Computed values

Ba2(C2O4)2·7H2O in C2/c, #15 was studied in r2SCAN+rVV10, where its C11 equals 63.4 GPa, its C12 equals 30.0 GPa, its C13 equals 42.3 GPa, its C22 equals 41.2 GPa, its C23 equals 32.3 GPa and its C33 equals 89.6 GPa.

Sillén-type BiBaO2Br in Cmcm, #63 was studied in r2SCAN, where its Bi quadrupolar coupling constant CQ (absolute value) equals 383 MHz, its max. NQR freq. (Bi) equals 62.9 MHz, its electric field gradient (EFG) Vzz at oxygen nuclei equals 5.89 ×10²¹ V/m², its EFG asymmetry parameter η at the O site equals 0.78, its O quadrupolar coupling constant CQ (absolute value) equals 3.65 MHz and its max. NQR freq. (O) equals 1.00 MHz.

Within r2SCAN, PdIn4 in P4/mmm is found to have a real part of the dielectric constant at a wavelength of 633 nm of -22 and a dielectric loss factor ε″ at 633 nm wavelength of 18.

Within r2SCAN+rVV10, GeTeCl in P-1, #2 is found to have a ΔEf of -0.5 eV atom⁻¹.

Within r2SCAN+rVV10, PtRhTe2 in R3m is found to have a 400–700 nm absorption cross section per volume of a sphere in water in the small-particle limit of 19 μm²/μm³ and a 700–1350 nm absorption cross section per volume of a sphere in water in the small-particle limit of 5.3 μm²/μm³.

Within r2SCAN+rVV10, NaLaSe4 in P4/nbm is found to have an energy offset between the first and second valence bands of 0.35 eV.

SmCrO4 in I4122 was studied in r2SCAN+U shifted to the HSE06 gap, where its refractive index in the long-wavelength limit equals 2.13, its high-frequency dielectric constant equals 4.54, its RI at 589 nm equals 2.45, its Δn(λ → ∞) equals 0.184, its refractive-index anisotropy at 589 nm equals 0.233 and its lowest photon energy with direct absorption coefficient α_dir ≥ 1 μm⁻¹ equals 2.28 eV.

MoWNb in P3m1, #156 was studied in r2SCAN, where its resistivity–mean free path product along the worst axis equals 8.13 ×10⁻¹⁶ Ω m².